Relaxed structures from a DFT study of Ga on As's site near the interface of Al2O3 on cation-terminated In0.5Ga0.5As(001)

They can include metastable forms and reference structures, such as a clean host or a free molecule. Learned potentials proposed many of the starting structures, and made any amorphous part.

A periodic cell (Al58As47Ga29H2In28O98, charge +1, net moment 1 μB), relaxed in r2SCAN:
262
Lattice="11.849 0 0 0 11.7451 0 0.4268 0.5867 31.418" pbc="T T T"
In 6.54 5.643 0.013
In 0.473 0.132 0.052
Ga 9.109 3.155 0.099
O 7.893 10.62 0.136
Ga 2.669 3.335 0.235
In 11.453 6.624 0.276
In 6.149 0.087 0.459
Ga 8.993 9.299 0.847
Ga 2.923 9.196 0.854
As 4.397 4.768 1.513
As 7.663 1.84 1.661
As 10.271 4.735 1.661
As 7.548 7.49 1.737
As 1.695 1.69 1.821
As 1.565 7.502 1.837
As 10.566 10.81 1.88
As 4.436 10.658 2.006
In 0.068 3.244 3.111
In 5.941 3.303 3.074
Ga 9.041 0.396 3.216
Ga 3.126 6.113 3.179
Ga 8.9 6.103 3.235
In 6.016 8.986 3.27
In 0.105 9.159 3.315
Ga 3.025 0.383 3.392
As 1.711 4.668 4.616
As 7.658 10.566 4.606
As 4.477 1.839 4.715
As 10.327 1.872 4.709
As 7.538 4.662 4.696
As 4.35 7.625 4.727
As 10.323 7.603 4.655
As 1.699 10.598 4.805
In 6.063 0.277 6.103
Ga 3.056 3.266 6.144
In 0.123 6.16 6.092
Ga 8.991 9.105 6.101
In 11.908 0.371 6.179
Ga 8.944 3.258 6.178
In 5.985 6.166 6.167
Ga 3.043 9.115 6.219
As 1.683 1.848 7.641
As 7.608 1.756 7.628
As 10.361 4.721 7.6
As 1.667 7.623 7.633
As 7.619 7.66 7.58
As 4.439 10.606 7.606
As 10.325 10.578 7.596
As 4.39 4.706 7.651
Ga 3.058 0.342 9.04
Ga 8.984 6.176 9.029
Ga 8.984 0.293 9.076
In 6.006 3.227 9.091
Ga 3.047 6.186 9.102
In 6.03 9.124 9.052
In 11.913 9.111 9.073
In 11.937 3.308 9.153
As 7.65 4.706 10.511
As 4.466 7.621 10.504
As 10.295 7.645 10.542
As 1.692 10.606 10.462
As 7.595 10.594 10.536
As 4.399 1.778 10.561
As 10.359 1.75 10.56
As 1.659 4.837 10.681
Ga 3.018 9.086 11.877
In 6.049 0.339 12.026
In 11.968 0.26 12.013
Ga 3.029 3.246 12.015
Ga 8.984 3.231 11.996
In 6.071 6.167 11.995
Ga 8.893 9.071 11.989
In 11.778 6.25 12.196
As 4.413 10.505 13.301
As 4.509 4.633 13.432
Ga 1.894 7.626 13.444
As 10.313 10.486 13.41
As 1.654 1.794 13.482
As 7.665 1.799 13.49
As 7.611 7.601 13.547
As 10.294 4.63 13.588
Ga 3.035 11.916 14.717
Ga 3.186 6.096 14.925
In 5.948 9.132 14.892
Ga 9.02 12.006 14.923
In 5.968 3.125 15.04
In 11.833 3.104 15.083
Ga 8.967 6.111 15.079
In 11.54 8.857 15.053
As 1.552 10.484 16.083
As 2.034 4.365 16.231
As 4.559 1.28 16.3
As 7.463 10.736 16.294
As 4.499 7.552 16.448
As 7.649 4.488 16.525
As 10.421 1.465 16.575
As 10.338 7.328 16.758
Ga 2.86 9.034 17.522
Ga 8.765 9.091 17.49
Ga 3.185 2.65 17.658
In 6.478 6.421 17.786
Ga 8.913 2.779 18.018
In 0.566 12.024 18.087
In 1.62 5.77 18.239
O 1.508 7.833 18.195
In 6.146 12.073 18.32
O 7.397 8.146 18.412
O 1.659 2.036 18.614
O 7.869 1.48 18.945
O 4.354 3.335 18.942
H 9.665 3.682 19.025
O 2.913 10.117 18.974
O 8.721 10.18 19.123
O 3.363 6.002 19.53
O 4.386 0.736 19.601
Al 0.948 8.415 19.733
O 5.768 10.278 19.678
O 0.809 4.625 19.795
Al 4.633 4.817 19.8
O 6.064 5.861 19.791
Al 7.234 9.298 19.764
O 11.286 9.259 19.818
O 11.678 11.7 19.993
Al 1.196 2.914 20.09
Al 10.14 10.675 20.135
Al 4.052 10.805 20.105
Al 4.43 2.247 20.609
O 11.932 7.1 20.67
Al 8.04 1.492 20.765
O 11.497 2.506 20.812
O 6.316 2.238 20.913
O 2.327 8.356 20.874
O 9.605 0.532 21.113
O 2.646 2.926 21.098
Al 3.15 6.853 21.051
O 7.211 8.23 21.213
Al 0.501 5.54 21.266
O 4.779 4.044 21.386
Al 6.246 6.721 21.367
O 8.6 3.121 21.51
Al 10.912 8.43 21.456
O 9.53 9.669 21.513
Al 11.45 0.846 21.639
O 3.232 10.648 21.775
Al 10.33 3.301 21.937
Al 6.779 3.697 21.938
O 7.373 11.935 21.923
O 2.179 5.671 21.989
O 4.605 6.939 21.984
O 4.346 1.213 22.192
O 10.963 4.952 22.192
O 1.278 0.939 22.385
O 6.968 5.453 22.369
Al 2.182 9.293 22.407
Al 3.106 4.08 22.45
O 9.847 7.436 22.497
O 0.354 9.144 22.495
Al 6.022 1.089 22.638
Al 8.437 8.61 22.555
Al 9.008 11.479 22.81
Al 2.904 12.114 22.822
O 10.885 11.482 23.058
O 11.046 2.352 23.25
O 6.555 2.706 23.38
Al 10.283 6.051 23.483
O 1.622 3.771 23.597
O 2.885 8.106 23.578
O 4.185 4.757 23.712
O 8.533 9.998 23.739
Al 1.071 2.076 23.793
Al 3.814 6.564 23.837
Al 11.857 10.285 23.84
O 8.862 1.182 23.942
O 7.591 7.711 23.871
O 1.844 10.364 24.047
Al 7.276 6.009 24.069
O 8.965 5.198 24.243
O 6.199 0.466 24.391
O 2.822 1.312 24.355
O 11.766 6.38 24.416
Al 7.366 1.779 24.621
Al 1.194 5.125 24.728
O 5.301 6.82 24.737
Al 10.338 1.683 24.891
Al 2.427 8.985 25.059
Al 8.178 8.954 25.146
O 12.116 1.449 25.228
Al 5.069 4.632 25.25
O 2.64 5.969 25.242
O 11.046 9.576 25.229
O 6.823 4.79 25.262
O 6.366 9.555 25.423
O 9.49 7.584 25.564
Al 8.565 4.149 25.713
Al 11.419 7.792 25.701
O 10.264 3.369 25.773
Al 3.71 1.465 25.888
Al 5.416 8.164 25.906
Al 6.093 11.234 25.87
O 4.654 3.02 25.975
O 7.857 2.531 26.083
O 1.267 8.329 26.183
O 3.743 8.761 26.187
O 9.766 0.507 26.27
O 1.058 4.316 26.304
O 4.586 11.81 26.55
O 8.611 9.711 26.729
Al 10.303 10.519 26.706
Al 0.755 1.058 26.844
O 4.55 5.361 26.899
Al 2.64 5.116 27.023
O 11.166 6.58 27.045
O 2.41 1.499 27.127
Al 11.438 3.679 27.088
Al 9.4 6.66 27.065
O 6.604 7.472 27.081
O 12.111 11.184 27.062
O 6.961 12.065 27.215
O 8.756 5.045 27.259
Al 8.481 1.278 27.372
Al 2.616 8.114 27.576
Al 4.877 3.668 27.744
O 11.566 2.083 27.868
O 1.939 6.471 27.972
Al 5.623 6.335 28.122
Al 7.65 8.837 28.06
O 3.122 3.82 28.21
O 10.84 9.457 28.215
Al 12.131 6.221 28.447
O 4.189 7.577 28.38
Al 5.431 12.117 28.366
O 4.931 2.102 28.485
O 8.842 2.666 28.549
O 6.294 4.616 28.469
O 8.886 7.465 28.482
O 6.079 9.712 28.454
Al 12.224 10.429 28.623
Al 8.04 4.221 28.723
O 11.77 4.51 28.682
O 1.973 9.535 28.676
Al 3.097 1.962 28.762
O 9.25 12.047 28.817
Al 10.556 1.437 29.224
O 3.725 11.911 29.151
Al 5.2 8.568 29.43
Al 10.014 8.482 29.471
O 8.454 9.501 29.546
O 6.189 7.114 29.743
O 11.454 7.193 29.684
O 11.758 11.792 29.715
Al 3.033 10.479 29.757
Al 8.088 11.162 29.794
O 6.533 12.034 29.839
O 1.737 2.151 29.923
Al 0.651 3.554 30.02
O 8.34 4.759 30.435
O 10.905 2.697 30.572
O 4.182 9.383 30.583
H 4.146 3.288 30.688
O 1.498 4.677 31.066
O 10.486 8.83 31.189
O 2.141 10.79 31.241

A periodic cell (Al58As47Ga29H2In28O98, charge +1, net moment 1 μB), relaxed in r2SCAN:
262
Lattice="11.849 0 0 0 11.7451 0 0.4268 0.5867 31.418" pbc="T T T"
In 0.47 0.115 0.046
In 6.54 5.625 0.01
Ga 9.11 3.136 0.101
O 7.883 10.595 0.131
Ga 2.667 3.311 0.23
In 11.445 6.602 0.27
In 6.141 0.067 0.446
Ga 8.986 9.278 0.843
Ga 2.921 9.176 0.855
As 4.391 4.747 1.507
As 7.656 1.816 1.654
As 10.266 4.719 1.664
As 7.542 7.471 1.738
As 1.688 1.669 1.82
As 1.555 7.476 1.828
As 10.557 10.789 1.878
As 4.433 10.641 2.003
In 0.062 3.225 3.105
In 5.933 3.278 3.062
Ga 9.03 0.376 3.211
Ga 3.118 6.094 3.17
Ga 8.888 6.082 3.235
In 6.01 8.97 3.266
In 0.091 9.126 3.305
Ga 3.017 0.36 3.386
As 1.702 4.649 4.617
As 7.643 10.552 4.61
As 4.473 1.812 4.711
As 10.315 1.855 4.702
As 7.527 4.637 4.687
As 4.337 7.609 4.718
As 10.299 7.587 4.667
As 1.691 10.563 4.787
In 6.053 0.261 6.114
In 11.891 0.329 6.143
Ga 3.053 3.241 6.133
In 0.097 6.13 6.089
In 5.967 6.143 6.141
Ga 8.963 9.095 6.112
Ga 8.93 3.24 6.171
Ga 3.038 9.1 6.208
As 7.599 1.742 7.637
As 1.667 1.798 7.601
As 4.395 4.68 7.639
As 10.329 4.7 7.604
As 1.657 7.609 7.614
As 7.575 7.634 7.582
As 4.427 10.578 7.627
As 10.304 10.572 7.598
Ga 3.06 0.352 9.027
Ga 8.946 6.165 9.031
In 11.876 9.067 9.038
Ga 8.964 0.281 9.091
In 6.006 3.217 9.102
In 11.913 3.24 9.103
Ga 2.993 6.126 9.055
In 6.014 9.099 9.082
As 7.617 4.714 10.542
As 4.421 7.528 10.548
As 10.276 7.619 10.517
As 1.604 10.634 10.454
As 10.337 1.738 10.568
As 4.388 1.771 10.575
As 1.64 4.741 10.579
As 7.59 10.562 10.57
Ga 3.261 9.341 11.606
In 6.04 0.335 12.031
Ga 3.027 3.279 12.008
Ga 8.992 3.254 12.009
In 11.884 6.264 12.043
Ga 8.943 9.067 12.008
In 11.928 0.305 12.089
In 6.075 6.14 12.113
As 4.373 10.491 13.39
As 7.637 1.826 13.488
As 1.656 1.859 13.484
As 4.447 4.654 13.519
As 10.376 4.672 13.531
As 10.302 10.511 13.473
As 7.679 7.604 13.578
Ga 1.557 7.382 13.832
Ga 3.04 0.303 14.751
Ga 8.998 0.316 14.899
In 6.015 9.118 14.917
In 5.988 3.178 15.039
In 11.941 3.259 15.117
Ga 3.207 6.137 15.067
Ga 9.038 6.068 15.071
In 11.711 9.049 15.117
As 1.611 10.693 16.201
As 4.508 1.444 16.336
As 7.468 10.784 16.302
As 10.393 1.595 16.493
As 7.676 4.534 16.535
As 1.821 4.697 16.514
As 4.593 7.579 16.488
As 10.377 7.419 16.722
Ga 2.928 9.065 17.421
Ga 8.779 9.147 17.512
Ga 3.095 2.88 17.656
In 6.516 6.437 17.852
In 0.437 0.485 18.04
Ga 8.905 2.817 18.02
O 1.544 8.026 18.148
In 6.109 0.393 18.313
In 0.584 6.181 18.342
O 7.445 8.176 18.43
O 1.642 2.112 18.605
O 7.874 1.501 18.932
O 4.368 3.334 18.945
H 9.678 3.709 19.024
O 2.833 10.047 19.086
O 8.771 10.216 19.116
O 3.379 6.022 19.512
O 4.357 0.712 19.598
Al 1.377 9.007 19.592
O 5.762 10.268 19.672
O 0.76 4.618 19.785
Al 4.599 4.844 19.792
O 6.095 5.831 19.813
Al 7.265 9.322 19.788
O 11.523 9.345 19.829
O 11.687 11.773 19.966
Al 1.181 2.948 20.091
Al 10.219 10.658 20.138
Al 4.068 10.799 20.153
O 11.831 6.959 20.468
Al 4.41 2.252 20.59
Al 8.045 1.482 20.76
O 11.489 2.507 20.822
O 6.307 2.209 20.901
O 2.299 8.328 20.941
Al 3.125 6.817 21.003
O 9.606 0.498 21.125
O 2.636 2.928 21.096
O 7.219 8.223 21.211
Al 0.49 5.515 21.267
Al 11.036 8.342 21.331
O 4.783 4.028 21.378
Al 6.23 6.722 21.381
O 9.61 9.534 21.395
O 8.597 3.105 21.505
Al 11.451 0.86 21.657
O 3.227 10.619 21.798
Al 6.741 3.695 21.918
O 7.374 11.924 21.921
Al 10.325 3.291 21.95
O 2.157 5.664 22.001
O 4.579 6.929 21.989
O 4.339 1.191 22.173
O 10.989 4.912 22.244
O 1.284 0.924 22.39
Al 3.103 4.08 22.444
O 6.957 5.443 22.372
O 9.933 7.394 22.469
Al 8.53 8.554 22.502
O 0.37 9.055 22.515
Al 2.189 9.249 22.469
Al 6.018 1.085 22.621
Al 9.007 11.499 22.819
Al 2.905 12.101 22.825
O 10.89 11.437 23.034
O 11.043 2.304 23.243
O 6.548 2.697 23.365
Al 10.306 6.036 23.501
O 1.636 3.746 23.609
O 2.912 8.097 23.633
O 4.194 4.745 23.703
O 8.587 9.965 23.671
Al 1.084 2.056 23.801
Al 3.838 6.555 23.813
O 7.641 7.688 23.835
Al 11.837 10.22 23.818
O 8.86 1.174 23.955
Al 7.292 5.994 24.061
O 1.825 10.333 24.064
O 8.977 5.178 24.246
O 6.198 0.458 24.381
O 2.831 1.286 24.361
O 11.788 6.361 24.441
Al 7.353 1.78 24.617
Al 1.216 5.107 24.732
O 5.325 6.807 24.727
Al 10.344 1.671 24.901
Al 8.207 8.937 25.1
Al 2.435 8.98 25.097
O 12.122 1.446 25.237
Al 5.072 4.628 25.246
O 11.052 9.549 25.238
O 6.83 4.775 25.258
O 2.665 5.941 25.254
O 6.385 9.539 25.39
O 9.505 7.558 25.554
Al 8.568 4.136 25.712
Al 11.436 7.766 25.707
O 10.268 3.351 25.776
Al 3.72 1.451 25.889
Al 5.428 8.154 25.893
Al 6.101 11.216 25.855
O 4.662 3.009 25.97
O 7.857 2.516 26.085
O 1.277 8.311 26.214
O 3.761 8.75 26.216
O 1.067 4.299 26.311
O 9.776 12.235 26.271
O 4.595 11.789 26.544
O 8.618 9.693 26.699
Al 10.313 10.498 26.701
Al 0.764 1.042 26.848
O 4.565 5.347 26.904
Al 2.652 5.1 27.024
O 2.42 1.483 27.128
Al 11.447 3.662 27.087
Al 9.407 6.641 27.057
O 11.171 6.56 27.052
O 6.6 7.463 27.081
O 12.121 11.167 27.065
O 6.968 12.042 27.204
O 8.761 5.027 27.26
Al 8.485 1.258 27.365
Al 2.626 8.09 27.598
Al 4.89 3.652 27.741
O 11.574 2.067 27.872
O 1.947 6.446 27.986
Al 7.652 8.824 28.036
Al 5.628 6.321 28.125
O 3.135 3.804 28.213
O 10.841 9.444 28.216
O 4.191 7.551 28.407
O 6.078 9.703 28.443
Al 5.433 12.092 28.353
O 4.94 2.081 28.475
O 6.303 4.6 28.476
Al 12.136 6.2 28.45
O 8.886 7.452 28.468
O 8.857 2.647 28.551
Al 12.226 10.414 28.626
Al 8.049 4.202 28.721
O 11.769 4.491 28.686
O 1.975 9.517 28.69
Al 3.106 1.947 28.759
O 9.247 12.028 28.813
O 3.729 11.895 29.149
Al 10.545 1.428 29.218
Al 5.211 8.558 29.432
Al 10.01 8.465 29.462
O 8.451 9.484 29.53
O 6.206 7.106 29.744
O 11.453 7.176 29.681
O 11.752 11.777 29.717
Al 3.038 10.466 29.761
Al 8.085 11.143 29.786
O 6.533 12.017 29.83
O 1.744 2.134 29.923
Al 0.651 3.533 30.018
O 8.345 4.741 30.437
O 10.906 2.678 30.577
O 4.192 9.373 30.588
H 4.149 3.258 30.691
O 1.495 4.653 31.07
O 10.472 8.805 31.186
O 2.144 10.776 31.245

A periodic cell (Al58As47Ga29H2In28O98, charge +3, net moment 1 μB), relaxed in r2SCAN:
262
Lattice="11.849 0 0 0 11.7451 0 0.4268 0.5867 31.418" pbc="T T T"
In 0.471 0.137 0.022
In 6.541 5.631 -0.003
Ga 9.112 3.154 0.093
O 7.892 10.627 0.13
Ga 2.648 3.331 0.206
In 11.461 6.62 0.267
In 6.148 0.09 0.449
Ga 2.924 9.197 0.848
Ga 8.99 9.302 0.822
As 4.392 4.754 1.518
As 7.663 1.841 1.666
As 10.273 4.738 1.664
As 7.547 7.487 1.731
As 1.693 1.688 1.829
As 1.569 7.499 1.844
As 10.565 10.811 1.889
As 4.439 10.656 2.008
In 0.066 3.252 3.107
In 5.946 3.304 3.075
Ga 9.041 0.409 3.215
Ga 3.132 6.11 3.178
Ga 8.899 6.105 3.227
In 6.024 8.986 3.262
In 0.113 9.161 3.31
Ga 3.031 0.378 3.388
As 1.72 4.661 4.622
As 7.665 10.565 4.607
As 4.478 1.839 4.718
As 10.335 1.873 4.715
As 7.547 4.663 4.702
As 4.364 7.62 4.731
As 10.319 7.609 4.658
As 1.707 10.595 4.808
In 6.068 0.281 6.1
In 0.127 6.162 6.079
Ga 8.998 9.119 6.108
In 11.916 0.373 6.177
Ga 3.065 3.261 6.152
Ga 8.952 3.263 6.181
In 5.997 6.168 6.173
Ga 3.05 9.109 6.215
As 1.691 1.841 7.648
As 7.618 1.754 7.628
As 10.371 4.729 7.598
As 1.673 7.62 7.625
As 7.634 7.661 7.592
As 4.443 10.601 7.604
As 10.34 10.579 7.602
As 4.4 4.706 7.654
Ga 3.067 0.335 9.047
Ga 9.007 6.181 9.04
Ga 8.999 0.299 9.078
In 6.019 3.228 9.091
In 11.94 3.307 9.146
Ga 3.047 6.184 9.095
In 6.036 9.133 9.053
In 11.923 9.102 9.073
As 7.664 4.711 10.507
As 4.464 7.616 10.502
As 1.69 10.598 10.473
As 7.613 10.588 10.53
As 4.405 1.776 10.558
As 10.369 1.759 10.558
As 10.32 7.648 10.563
As 1.663 4.84 10.678
Ga 3.056 9.109 11.878
In 11.966 0.265 12.024
In 6.074 0.352 12.014
Ga 3.024 3.239 12.01
Ga 8.998 3.244 11.997
In 6.088 6.176 11.991
Ga 8.902 9.072 11.999
In 11.777 6.205 12.21
As 4.434 10.518 13.292
As 4.512 4.643 13.412
As 10.277 10.529 13.411
As 1.644 1.809 13.483
As 7.67 1.819 13.477
Ga 1.908 7.626 13.455
As 7.612 7.611 13.547
As 10.302 4.618 13.62
Ga 3.05 11.941 14.697
In 5.953 9.142 14.902
Ga 9.031 0.331 14.973
In 5.99 3.154 15.04
Ga 3.211 6.051 14.952
In 11.782 3.03 15.147
Ga 8.958 6.115 15.085
In 11.489 8.902 15.054
As 1.545 10.491 16.025
As 2.007 4.346 16.221
As 4.568 1.307 16.273
As 7.445 10.766 16.288
As 7.669 4.497 16.527
As 4.491 7.569 16.455
As 10.487 1.346 16.661
As 10.315 7.363 16.756
Ga 2.814 9.046 17.498
Ga 8.742 9.128 17.515
Ga 3.2 2.649 17.676
In 6.495 6.416 17.801
Ga 8.973 2.714 18.019
In 1.655 5.755 18.245
O 1.509 7.835 18.191
In 6.144 0.344 18.333
O 7.362 8.172 18.401
In 1.009 11.736 18.363
O 1.706 1.983 18.643
O 7.867 1.47 18.947
O 4.367 3.35 18.936
O 2.772 10.3 18.915
H 9.644 3.69 19.013
O 8.687 10.195 19.144
O 3.374 6.013 19.524
O 4.374 0.755 19.581
Al 0.899 8.362 19.732
O 5.691 10.251 19.65
O 0.816 4.611 19.782
Al 4.64 4.823 19.809
O 6.068 5.87 19.792
O 11.258 9.241 19.785
Al 7.191 9.308 19.772
Al 1.195 2.896 20.093
Al 10.138 10.683 20.145
Al 4.016 10.837 20.106
O 11.725 11.66 20.075
Al 4.431 2.254 20.625
O 11.909 7.079 20.672
Al 8.039 1.487 20.77
O 11.494 2.501 20.805
O 2.324 8.373 20.821
O 6.311 2.231 20.91
Al 3.145 6.862 21.049
O 9.61 0.531 21.106
O 2.65 2.926 21.099
O 7.195 8.242 21.213
Al 0.495 5.517 21.262
O 4.78 4.042 21.388
Al 6.244 6.725 21.377
O 8.595 3.116 21.507
Al 10.889 8.424 21.457
O 9.531 9.67 21.516
Al 11.447 0.857 21.681
O 3.202 10.65 21.747
Al 10.324 3.296 21.93
Al 6.78 3.692 21.941
O 7.369 11.922 21.915
O 2.173 5.673 21.971
O 4.6 6.941 21.977
O 4.345 1.182 22.182
O 10.956 4.943 22.19
O 1.283 0.946 22.397
O 6.964 5.45 22.368
Al 2.164 9.291 22.386
Al 3.099 4.085 22.452
O 9.83 7.429 22.491
O 0.343 9.141 22.475
Al 6.02 1.075 22.645
Al 8.426 8.612 22.559
Al 9.001 11.475 22.818
Al 2.896 12.103 22.839
O 10.874 11.481 23.077
O 11.044 2.332 23.232
O 6.545 2.697 23.378
Al 10.276 6.047 23.48
O 1.614 3.779 23.592
O 2.869 8.1 23.552
O 4.178 4.758 23.71
O 8.525 9.996 23.741
Al 1.081 2.082 23.803
Al 3.808 6.564 23.841
Al 11.85 10.277 23.835
O 8.851 1.186 23.937
O 7.579 7.709 23.868
O 1.844 10.363 24.024
Al 7.275 6.005 24.069
O 8.96 5.193 24.24
O 6.195 0.46 24.394
O 2.826 1.316 24.361
O 11.759 6.382 24.409
Al 7.356 1.779 24.627
Al 1.188 5.132 24.729
O 5.295 6.816 24.739
Al 10.335 1.676 24.884
Al 2.423 8.98 25.042
Al 8.171 8.949 25.15
O 12.115 1.461 25.231
Al 5.065 4.633 25.25
O 2.635 5.975 25.241
O 11.041 9.571 25.225
O 6.82 4.785 25.261
O 6.363 9.552 25.429
O 9.479 7.58 25.562
Al 8.563 4.145 25.709
Al 11.413 7.79 25.696
O 10.261 3.363 25.763
Al 3.708 1.466 25.896
Al 5.412 8.16 25.907
Al 6.087 11.229 25.874
O 4.651 3.021 25.979
O 7.851 2.528 26.092
O 1.263 8.331 26.172
O 3.738 8.762 26.171
O 9.762 0.504 26.263
O 1.056 4.319 26.304
O 4.582 11.81 26.56
O 8.609 9.708 26.733
Al 10.299 10.516 26.703
Al 0.749 1.061 26.846
O 4.546 5.36 26.902
Al 2.637 5.117 27.025
O 11.161 6.583 27.041
O 2.405 1.5 27.133
Al 11.433 3.68 27.079
Al 9.394 6.657 27.062
O 6.603 7.471 27.084
O 12.102 11.187 27.059
O 6.954 12.062 27.219
O 8.76 5.036 27.259
Al 8.477 1.268 27.364
Al 2.611 8.119 27.564
Al 4.875 3.669 27.746
O 11.567 2.09 27.874
O 1.937 6.475 27.971
Al 5.62 6.332 28.118
Al 7.652 8.829 28.063
O 3.116 3.822 28.218
O 10.838 9.453 28.215
Al 12.128 6.224 28.438
O 4.188 7.587 28.368
Al 5.422 12.122 28.364
O 4.926 2.106 28.493
O 6.297 4.612 28.469
O 8.884 7.456 28.486
O 6.091 9.712 28.472
O 8.862 2.655 28.558
Al 12.216 10.432 28.618
Al 8.044 4.211 28.715
O 11.76 4.514 28.677
O 1.966 9.539 28.673
Al 3.093 1.963 28.761
O 9.239 12.034 28.807
Al 10.521 1.454 29.21
O 3.718 11.915 29.16
Al 5.196 8.567 29.429
Al 10.016 8.476 29.468
O 8.457 9.489 29.561
O 6.173 7.105 29.748
O 11.452 7.188 29.685
O 11.743 11.799 29.713
Al 3.026 10.478 29.753
Al 8.074 11.152 29.78
O 6.525 12.038 29.84
O 1.743 2.162 29.941
Al 0.637 3.557 30.007
O 8.337 4.748 30.437
O 10.9 2.698 30.577
O 4.174 9.38 30.584
H 4.155 3.302 30.688
O 1.476 4.677 31.071
O 10.493 8.826 31.193
O 2.137 10.791 31.246
